rev-vdW-DF2 gives iodine loss from adsorbed SiHI₃ (SiHI₃* → SiHI₂* + I*) on the Mo/Si-terminated (110) slab of tetragonal MoSi₂ (remark: it probably has a faster way to split; further bonds break past the saddle) a I-Si distance in the transition state (breaking bond) of 3.67 Å, a magnitude of the transition state's imaginary frequency (rigid slab) of 16 cm-1, a net Bader charge on the adsorbate in the transition state of -0.73 e and a zero-point correction to the forward barrier of -0.02 eV.